r2SCAN+rVV10 run on polar orthorhombic (Pca21) Hf0.5Zr0.5O2 with Al on 6.25% of the cation sites and compensating vacancies on 1.56% of the O sites, (001) growth plane, -2% biaxial strain, disorder represented by a single quasi-random Hf15Zr15Al2O63 supercell (remark: not checked against measurements) finished: lattice constant a = 5.135 Å, b-axis lattice parameter = 4.919 Å, unit-cell dimension along the c axis = 5.114 Å